DFT results

r²SCAN run on Si at the Σ9 (114)[1-10] symmetric tilt grain boundary in fcc Cu, substituting for Cu 2.1 Å from the boundary plane, one solute atom per 1.08 nm² (remark: this method missed its lab check) finished: segregation energy relative to a substitutional site in bulk Cu (negative = favorable segregation) = -0.03 eV